Simulation summary

crystal  space group  case  theory  shortest Br-Rh interatomic distance [Å]  Br offset from the closest perfect-lattice Rh position (a vacancy) [Å]
Rh  Fm-3m  Br bound to a monovacancy, bromine with 12 Rh in its first coordination shell  r²SCAN  2.75  0.00